DFT results

We ran HSE on CuHg2InS4 in Pmn2_1, #31 and found that its theoretical minimum vertical gap between the valence and conduction bands is 0.75 eV and its theoretical electronic band gap Eg with SOC included is 0.74 eV.
When InGaAl2O6 in C2/c, #15 is calculated with HSE, the theoretical minimum vertical gap between the valence and conduction bands is 3.54 eV and the theoretical electronic band gap Eg with SOC included is 3.54 eV.